Simulation summary

Formula, Case, Method, Remark, "log10 of the backward rate constant in s⁻¹, including ZPE correction, at 125 °C", "log10 of the backward rate constant in s⁻¹, including ZPE correction, at 400 °C"
Si dangling-bond defect with O_3 back-bonding near the interface of nitrided SiO₂ on Si₀.₇₅Ge₀.₂₅(110) under strain to Si, "6.1 Å into the amorphous SiO2 from interface 1, total charge 0, reaction: Si• + H2O → Si-OH + H", HISS + transition-state theory with a kT/h prefactor, "one path at one site in one model; the bonds that change differ from those named; only one step of a longer route, starting from an intermediate; the products have a lower arrangement; not checked against measurements", -1.1, 4.8
O vacancy near the interface of amorphous SiO₂ on monolayer MoS₂, "3.2 Å into the amorphous SiO2 from interface 1, total charge 0, reaction: Si-Si + H2O → Si-OH + H-Si", r2SCAN+rVV10 + transition-state theory with a kT/h prefactor, one path at one site in one model; an end point may not be fully relaxed; may include a change elsewhere in the stack; not checked against measurements, -18.3, -5.3
intact Si-O bond near the interface of amorphous SiO₂ on (2̄01) β-Ga₂O₃, "1.7 Å into the amorphous SiO2 from interface 1, total charge 0, reaction: Si-O + H2O → Si-OH + H-O", r2SCAN+rVV10 + transition-state theory with a kT/h prefactor, one path at one site in one model; the bonds that change differ from those named; not checked against measurements, -2.0, 4.3
near-interface Ga dangling bond with three As back-bonds at Al₂O₃/In₀.₅Ga₀.₅As(110), "0.8 Å into the In0.5Ga0.5As from interface 2, the lower (110) face of In0.5Ga0.5As against Al2O3, total charge 0, reaction: Ga-H → bare Ga + H in a nearby bond", HSE06 + transition-state theory with a kT/h prefactor, one path at one site in one model; the bonds that change differ from those named; the products have a lower arrangement; not checked against measurements, 7.5, 9.9
dangling bond of Ge3≡Ge• type near the Ge(001)/Al₂O₃ interface, "0.7 Å into the Ge from interface 1, the upper (001) face of Ge against Al2O3, total charge 0, reaction: Ge-H → bare Ge + H on a nearby anion", r2SCAN + transition-state theory with a kT/h prefactor, one path at one site in one model; not checked against measurements, -0.8, 5.1
gallium dangling bond back-bonded to three nitrogen atoms near the interface of SiO₂ on polar GaN faces, "0.7 Å into the GaN from interface 1, the Ga face, (0001), of GaN against SiO2, total charge 0, reaction: among the atoms of Ga-H + H′2, a step that breaks Ga-O, Ga-H and H-H and forms Ga-H and H-H", HISS + transition-state theory with a kT/h prefactor, one path at one site in one model; a more direct path may be much lower; the products have a lower arrangement; not checked against measurements, 8.2, 10.3
oxygen vacancy (V_O) close to the interface between amorphous Al₂O₃ and amorphous SiO₂, "0.5 Å into the amorphous SiO2 from interface 1, total charge +2, reaction: H in the O vacancy + H on a nearby anion → the vacancy + H2", HISS + transition-state theory with a kT/h prefactor, one path at one site in one model; an end point may not be fully relaxed; the products have a lower arrangement; not checked against measurements, 8.4, 10.5
Si_2O≡Si dangling bond near the Si(001)/HfO₂ interface, "0.4 Å into the Si from interface 1, the upper (001) face of Si against HfO2, total charge 0, reaction: Si-H + H2O → Si-OH + H2", RPBE + transition-state theory with a kT/h prefactor, "one path at one site in one model; more than one step, with one saddle converged; not checked against measurements", -13.8, -2.6
•Si≡O3 defect near the interface of SiO₂ on Si-strained Si₀.₅Ge₀.₅(001), "3.6 Å into the amorphous SiO2 from interface 2, total charge 0, reaction: Si• + NH3 → Si-NH2 + H", LC-ωPBE + transition-state theory with a kT/h prefactor, "one path at one site in one model; the bonds that change differ from those named; an end point may not be fully relaxed; more than one step, with one saddle converged; the products have a lower arrangement; not checked against measurements", 7.6, 10.0
an O vacancy near the interface of SiO2 on the polar faces of 4H-SiC, "5.6 Å into the amorphous SiO2 from interface 2, the C face, (000-1), of 4H-SiC against SiO2, total charge 0, reaction: Si-Si + a free H atom → Si• + H-Si, or a bridge of H", r2SCAN+rVV10 + transition-state theory with a kT/h prefactor, one path at one site in one model; not checked against measurements, 0.2, 5.6
dangling bond of Ge3≡Ge• type near the Ge(001)/GeO₂ interface, "0.9 Å into the Ge from interface 1, total charge 0, reaction: Ge• + H2O → Ge-OH + H", r2SCAN + transition-state theory with a kT/h prefactor, "one path at one site in one model; the bonds that change differ from those named; the released atom ends up bonded, not free; may include a change elsewhere in the stack; not checked against measurements", 9.4, 11.1
V_N near the interfaces of Si₃N₄ on polar-terminated Al₀.₂₅Ga₀.₇₅N, "5.3 Å into the amorphous Si3N4 from interface 2, the N face, (000-1), of Al0.25Ga0.75N against Si3N4, total charge +2, reaction: H in the N vacancy → the vacancy + H on a nearby anion", r2SCAN + transition-state theory with a kT/h prefactor, one path at one site in one model; a route with other bond changes is lower; the products have a lower arrangement; not checked against measurements, -1.0, 4.9
model 2 of the SiO₂/Si(001) interface, "Si dangling bond (backed by three Si, a centre of the Pb family) near the interface, 1.1 Å into the Si from interface 1, total charge +1, reaction: Si-H → bare Si + H in a nearby bond", r2SCAN + transition-state theory with a kT/h prefactor, one path at one site in one model; the same calculation in HSE06 missed its lab check, 4.9, 8.4
an O vacancy near the interface of amorphous Hf0.5Zr0.5O2 on amorphous SiO2, "1.2 Å into the amorphous Hf0.5Zr0.5O2 from interface 1, total charge 0, reaction: the O vacancy + H2 → 2 H on its cations", RPBE + transition-state theory with a kT/h prefactor, one path at one site in one model; the H2 is bound to the site; not checked against measurements, -8.2, 0.6
a C dangling bond (backed by three Si) near the interface of Al2O3 on 4H-SiC(0001), "0.9 Å into the 4H-SiC from interface 2, the C face, (000-1), of 4H-SiC against Al2O3, total charge +1, reaction: C-H → bare C + H in a nearby bond", HISS + transition-state theory with a kT/h prefactor, one path at one site in one model; the bonds that change differ from those named; the same calculation in HSE06 missed its lab check, -23.6, -8.4
normal Hf–O bond near the HfO₂/Ge interface on the (001) face, "1.8 Å into the amorphous HfO2 from interface 1, the upper (001) face of Ge against HfO2, total charge 0, reaction: among the atoms of Hf-O + H2O, a step that breaks Ge-Ge, O-Hf, O-Hf, Hf-O and O-H and forms Ge-O, Hf-O, Hf-O and O-H", RPBE + transition-state theory with a kT/h prefactor, one path at one site in one model; a more direct path may be much lower; an end point may not be fully relaxed; r2SCAN's zero-point terms may not suit the hybrids; not checked against measurements, -16.2, -4.1